Computed values

When monoclinic TiNbI8 (C2) is calculated with PBE+D3(BJ), the net magnetization is 0.10 Bohr magnetons per atom.
We ran r2SCAN on tetragonal PbVGe2 (P-4m2) (on the lattice of PbSiGe2) and found that its net magnetization is 0.24 Bohr magnetons per atom.
We ran PBEsol on monoclinic FeCo2 (C2/m) and found that its net magnetization is 1.90 Bohr magnetons per atom.
We ran r²SCAN+rVV10 on tetragonal CaMnF4 (I4/mcm) and found that its net magnetization is 0.83 Bohr magnetons per atom.
When Pd4Co2Si3 (Amm2) is calculated with PBE, the net magnetization is 0.09 Bohr magnetons per atom.
When Co3PtTe4 (P2/m) is calculated with r²SCAN+rVV10, the net magnetization is 0.46 Bohr magnetons per atom.
We ran PBE on orthorhombic Fe4Co3Pt (Cmmm) and found that its net magnetization is 2.15 Bohr magnetons per atom.
When TiCo2Al (P4/mmm) (+3% biaxial strain in the (110) plane, other dimensions held) is calculated with PBE, the net magnetization is 0.25 Bohr magnetons per atom. Experiment gives unstrained TiCo2Al (Fm-3m) a saturation moment per atom of 0.177 μB (at 4.2 or 5 K).